DFT results

With HSE06, we obtain for the CuAu₂(001) surface (I4/mmm) (11.0 Å thick layer) a theoretical electronic band gap of 0.00 eV. With HSE06, we obtain for the Fe₃Si₄(001) surface (C2/m) (13.3 Å thick layer) a theoretical electronic band gap of 0.00 eV. Calculations on the In₅TiSc₄(110) surface (P4/mmm) (8.8 Å thick layer) with HISS yield a theoretical electronic band gap of 0.00 eV. With r2SCAN, we obtain for bismuth tungstate (C2/m) a theoretical electronic band gap of 2.32 eV.